First-principles data

V_Si close to the interface between nitrided SiO2 and the polar faces of 4H-SiC, 3.2 Å into the 4H-SiC from interface 1, the Si face, (0001), of 4H-SiC against nitrided SiO2, at a site bonded to 4 C / HISS (remark: one site in one model; the defect moves or rebonds away from this site; a broken-symmetry spin state; the same calculation in HSE06 missed its lab check) / effective correlation energy U for defect charge q = -1: 0.38 eV